Simulation summary

Crystal, Symmetry, Case, Functional, Remark, p-projected spin magnetization within the atom's PAW sphere [electrons]
alpha-quartz SiO2, -, "Ge_Si–B_Si complex, charge 0, spin 1/2, about C1 symmetry, nucleus: O with 1 Ge at 1.77 Å, with the most spin", HSE, -, 0.741
monoclinic HfO2, P21/c, "O_i, charge -1, spin 1/2, about C1 symmetry, nucleus: O with 3 Hf at 2.05 to 2.10 Å, 4.44 Å from the atom with the most spin", HSE, this charge is never the stable one, 0.014